DFT results

Formula; Space group; Case; Theory; Remark; Result
monoclinic HfO₂; #14; complex formed by Hf-site Nb and H in an interstitial position, spin state with total moment 0 μB for defect charge 0 and 1 μB for defect charge -1; hybrid DFT (HSE06); such energies were too low in their lab check; "vertical photoluminescence energy for electron capture at charge 0 0.53 eV; vertical excitation energy from the defect level to the CBM, initial charge state -1 2.37 eV"
rutile GeO₂; #136; Ge-site Y, spin state with total moment 1 μB for defect charge 0 and 0 μB for defect charge -1; DD-r2SCAN; such values missed their lab check; "vertical photoluminescence energy for electron capture at charge 0 2.49 eV; vertical valence-band-to-defect transition energy, initial charge 0 2.51 eV"
w-AlN; -; Al-site Fe, spin state with total moment 5 μB for defect charge 0 and 4 μB for defect charge -1; hybrid DFT (HSE06); such energies were too low in their lab check; "vertical photoluminescence energy for electron capture at charge 0 1.56 eV; vertical excitation energy from the defect level to the CBM, initial charge state -1 2.94 eV; vertical emission energy for radiative capture of a hole by the defect in charge state -1 2.66 eV; vertical valence-band-to-defect transition energy, initial charge 0 4.03 eV"
anatase TiO₂; -; Ti-site Cr, spin state with total moment 2 μB for defect charge 0 and 3 μB for defect charge -1; hybrid DFT (HSE06); "the host also self-traps holes; such energies were too low in their lab check"; "vertical emission energy for radiative capture of a hole by the defect in charge state -1 0.78 eV; vertical valence-band-to-defect transition energy, initial charge 0 2.98 eV"
θ-Al₂O₃; #12; Al vacancy defect, Al site surrounded by 4 O atoms averaging 1.77 Å away, m_tot(q = +2) = 3 μB, m_tot(q = +1) = 2 μB; DD-r2SCAN; "the same atoms are lower as another defect; the spin is unsure; such values missed their lab check"; "vertical photoluminescence energy for electron capture at charge +2 5.68 eV; vertical valence-band-to-defect transition energy, initial charge +2 2.97 eV"
ordered Hf₀.₅Zr₀.₅O₂; #7; N in an interstitial position, M_tot = 0 μ_B at q = +5, M_tot = 1 μ_B at q = +4, metastable state at q = +5; DD-r2SCAN; "a lower electronic state was found; one charge is never the lowest (negative U); an unsure charge correction; a lower structure may be missing; such values missed their lab check"; vertical photoluminescence energy for electron capture at charge +5 4.22 eV
hafnon (HfSiO₄); -; Hf-site Ni, spin state with total moment 2 μB for defect charge 0 and 3 μB for defect charge -1; DD-r2SCAN; such values missed their lab check; "vertical photoluminescence energy for electron capture at charge 0 1.50 eV; vertical excitation energy from the defect level to the CBM, initial charge state -1 8.09 eV; vertical emission energy for radiative capture of a hole by the defect in charge state -1 0.50 eV; vertical valence-band-to-defect transition energy, initial charge 0 7.08 eV"
beta-SiC; -; H in an interstitial position, M_tot = 1 μ_B at q = 0, M_tot = 0 μ_B at q = -1, metastable state at q = 0; DFT (r2SCAN); "one charge is never the lowest (negative U); such energies were too low in their lab check"; "vertical photoluminescence energy for electron capture at charge 0 0.63 eV; vertical excitation energy from the defect level to the CBM, initial charge state -1 1.51 eV; vertical emission energy for radiative capture of a hole by the defect in charge state -1 0.21 eV; vertical valence-band-to-defect transition energy, initial charge 0 1.10 eV"
cubic Y₂O₃; -; Y-site Zn, Y site surrounded by 6 O atoms averaging 2.28 Å away, m_tot(q = -2) = 1 μB, m_tot(q = -3) = 0 μB; HISS; "it has rearranged away from the named sites; one charge is never the lowest (negative U); the host also self-traps holes; such values missed their lab check"; vertical emission energy for radiative capture of a hole by the defect in charge state -3 4.35 eV
baddeleyite (ZrO₂); -; Zr-site Ag, spin state with total moment 0 μB for defect charge -1 and 1 μB for defect charge -2; HISS; "the host also self-traps holes; such values missed their lab check"; "vertical emission energy for radiative capture of a hole by the defect in charge state -2 1.08 eV; vertical valence-band-to-defect transition energy, initial charge -1 3.80 eV"
MgO; Fm-3m; Rh on Mg's site, net spin 1 μB at charge +2 and 0 μB at charge +1; hybrid DFT (HSE06); such energies were too low in their lab check; "vertical photoluminescence energy for electron capture at charge +2 4.81 eV; vertical valence-band-to-defect transition energy, initial charge +2 1.73 eV"
β-Si₃N₄; -; complex formed by Si-site B and antisite Si on the N sublattice, N site surrounded by 3 Si atoms averaging 1.73 Å away, m_tot(q = 0) = 0 μB, m_tot(q = -1) = 1 μB; DD-r2SCAN; "the same atoms are lower as another defect; one charge is never the lowest (negative U); such values missed their lab check"; "vertical photoluminescence energy for electron capture at charge 0 0.61 eV; vertical excitation energy from the defect level to the CBM, initial charge state -1 3.33 eV; vertical emission energy for radiative capture of a hole by the defect in charge state -1 3.62 eV; vertical valence-band-to-defect transition energy, initial charge 0 6.35 eV"